formula; space group; case; theory; remark; result
MgAl₂₃N₁₆As₈; P3m1; -; DFT-r2SCAN; -; density of states within about 0.4 eV of the Fermi level 0.070 states/eV per atom
TiTa₆W₅; Immm; -; DFT-r2SCAN; -; density of states within about 0.4 eV of the Fermi level 0.855 states/eV per atom
CaAuZnGa₂; Imm2; neutral Ga vacancy (V(Ga)) (5-fold site), 25 atoms/cell; DFT-PBEsol; -; density of states within about 0.4 eV of the Fermi level 0.407 states/eV per atom
PdCuIn4; P4/mmm; -; DFT-HSE06; doubtful; "density of states within about 0.4 eV of the Fermi level 0.314 states/eV per atom; shear modulus (Hill average) 32.68 GPa; Young's modulus (Hill average) 85.12 GPa; Poisson's ratio (Hill average) 0.302; longitudinal speed of sound in a polycrystal 3.779 km/s; transverse speed of sound in a polycrystal 2.011 km/s"
Y₅Rh₂Pd; Fmmm; neutral native Rh interstitial (Rhᵢ), 32 atoms/cell; DFT-PBEsol; doubtful: it relaxed to a cell whose proportions differ from the given one's by over 8%; density of states within about 0.4 eV of the Fermi level 0.806 states/eV per atom
Nb₃S₄; P6₃/m; Mo-on-Nb substitution (Mo(Nb)), site fraction 1/12; DFT-r2SCAN; -; density of states within about 0.4 eV of the Fermi level 0.362 states/eV per atom
PtAu₂; I4/mmm; Ni-on-Pt substitution (Ni(Pt)), site fraction 1/9; DFT-r2SCAN; -; density of states within about 0.4 eV of the Fermi level 0.513 states/eV per atom
YTi₂Co₃; P4/mmm; vanadium-on-Ti substitution, site fraction 1/8; DFT-PBEsol; -; "density of states within about 0.4 eV of the Fermi level 0.858 states/eV per atom; spin polarisation near the Fermi level 0.73 %; net spin moment of the cell 0.174 μB; largest spin moment on one atom 0.210 μB"
Zn2SnAs3; Cc; neutral Sn vacancy, 36-atom cell; DFT-PBEsol; -; density of states within about 0.4 eV of the Fermi level 0.331 states/eV per atom
Al₈C₃N₄; R3̄m; Cu-on-Al substitution (Cu(Al)) (next to 1 C and 3 N), site fraction 1/24; r²SCAN+rVV10; -; "density of states within about 0.4 eV of the Fermi level 0.163 states/eV per atom; spin polarisation near the Fermi level -23.61 %; net spin moment of the cell 1.505 μB; largest spin moment on one atom 0.470 μB"
hexagonal niobium diboride; -; -; r²SCAN+SOC; -; density of states within about 0.4 eV of the Fermi level 0.330 states/eV per atom
fluorite-type PtIn₂; -; Ga-on-In substitution (Ga(In)), site fraction 1/16; DFT (LDA); -; density of states within about 0.4 eV of the Fermi level 0.425 states/eV per atom
ordered Sn₀.₅Ge₀.₄₃₇₅Si₀.₀₆₂₅; P3m1; -; DFT-r2SCAN; doubtful; density of states within about 0.4 eV of the Fermi level 0.126 states/eV per atom
LaRh2Cu4; I4/mmm; neutral La vacancy, 28-atom cell; r²SCAN+SOC; -; density of states within about 0.4 eV of the Fermi level 0.744 states/eV per atom
CaLa₂CSn; Cmmm; -; MS-B86bl; -; density of states within about 0.4 eV of the Fermi level 0.297 states/eV per atom
Na₃HgF₆; R3; -; r²SCAN-L; doubtful: the average over energy may be far from the value at the Fermi level itself, and can even change the other way; density of states within about 0.4 eV of the Fermi level 0.551 states/eV per atom
Sc6ZnSe5; C2/m; -; HISS; -; density of states within about 0.4 eV of the Fermi level 0.290 states/eV per atom
MgAgAs-type ErPdSb; -; Au-on-Pd substitution (Au(Pd)), site fraction 1/8; DFT-HSE06; -; "density of states within about 0.4 eV of the Fermi level 0.520 states/eV per atom; spin polarisation near the Fermi level -80.61 %; net spin moment of the cell 22.14 μB; largest spin moment on one atom 3.025 μB"
HfZr₂ZnO; Cmc2₁; -; DFT-r2SCAN; -; "density of states within about 0.4 eV of the Fermi level 0.601 states/eV per atom; shear modulus (Hill average) 86.66 GPa; Young's modulus (Hill average) 217.7 GPa; energy of mixing from Zr3ZnO and Hf3ZnO in the Cmcm structure -0.841 meV/atom; Poisson's ratio (Hill average) 0.256; longitudinal speed of sound in a polycrystal 5.478 km/s"
Sr₂Au₆Ge₃; P31m; neutral Sr vacancy (V(Sr)), 33 atoms/cell; DFT-r2SCAN; -; density of states within about 0.4 eV of the Fermi level 0.386 states/eV per atom
Sr₁₄CaMg; P4/mmm; -; r²SCAN+SOC; -; density of states within about 0.4 eV of the Fermi level 1.194 states/eV per atom
AgPd₅Cd₂; I4/mmm; -; DFT-r2SCAN; -; density of states within about 0.4 eV of the Fermi level 0.579 states/eV per atom
Fe₅Si₃; P6₃/mcm; Ti-on-Fe substitution (Ti(Fe)) (15-fold site), site fraction 1/20; DFT-r2SCAN; -; "density of states within about 0.4 eV of the Fermi level 0.556 states/eV per atom; spin polarisation near the Fermi level -38.90 %; net spin moment of the cell 36.34 μB; largest spin moment on one atom 2.891 μB"
PdPS (palladium phosphide sulfide); P2₁3; -; DFT (LDA); -; density of states within about 0.4 eV of the Fermi level 0.433 states/eV per atom